Calculated properties

| formula | symmetry | case | method | result |
|---|---|---|---|---|
| Na2H16SO12 | P-1, #2 | biaxially strained by +2.25% in the (001) plane | TASK | calculated band gap 8.15 eV |
| Au2Pd9Cr | I4/mmm, #139 | - | r2SCAN | D(E) averaged from about 0.4 eV below to about 0.4 eV above EF 1.183 states/eV per atom; near-EF spin polarization 21.88 %; largest local spin magnetic moment μ_spin 3.473 Bohr magnetons |
| TaMnRh6 | P4/mmm | - | PBEsol+SOC | net magnetization 0.35 μ_B/atom |
| PbSiO4 | F-43m | - | PBEsol | volume per atom 24.2 Å3/atom |